formula, space group, method, formation energy [eV per atom]
MgBe3TiB3P3O18, "P31c, no. 159", HSE06, -2.59
CaLaSc2Ta4O12, "Pmmm, no. 47", r²SCANh, -3.26